{"compound": "Sn diffusion along the Σ7 (21-30)[0001] symmetric tilt grain boundary in hcp Ru", "method": "PBEsol", "remark": "the same calculation in r2SCAN missed its lab check", "migration energy of the substitutional tin–ruthenium vacancy complex along [0001] [eV]": 2.63, "migration energy of the substitutional tin–ruthenium vacancy complex along [4-510] [eV]": 3.72, "tin interstitial or interstitialcy migration barrier in the [0001] direction [eV]": 2.12, "tin interstitial or interstitialcy migration barrier in the [4-510] direction [eV]": 3.66}